Calculated properties

With ωB97M-V//r2SCAN+rVV10, we obtain for the reaction O-H* + (O)2WF4* → (O)3WF3* + HF (later ligand exchange; following O-H* + WF6 → O-WF5* + HF and then O-H* + O-WF5* → (O)2WF4* + HF; the grafted W is bonded to two O of the surface) on amorphous SiO2 with 4.1 OH per nm² (1.45 nm² cell) (remark: not checked against measurements; includes a rearrangement after desorption; may be largely strain; one patch of a glass that a learned potential made) a desorption energy of the gaseous product of -0.85 eV.